Simulation summary

Formula & Symmetry & Functional & E(VB) − E(VB−1) in the spin channel of the valence-band maximum [eV] \\
\hline
CoFrF$_{4}$ & P$\bar{1}$, no. 2 & r²SCAN+U & 0.02 \\
Ra2FePaO6 & Fm-3m & r²SCAN+U & 0.00 \\
MnAl2O4 spinel & Fd-3m & r²SCAN+U & 0.00 \\
Cu$_{2}$PO$_{4}$F & C2/c, no. 15 & r²SCAN & 0.00 \\
UBaTlSe$_{4}$ & I4mm, no. 107 & r²SCAN+rVV10 & 0.15 \\
PtAgF$_{6}$ & C2/m, no. 12 & r²SCAN & 0.08 \\
Zn$_{4}$Gd$_{8}$Ba$_{5}$O$_{21}$ & I4/m, no. 87 & r²SCAN & 0.02 \\
RbKPaCl6 & P-31c & r²SCAN+rVV10 & 0.00 \\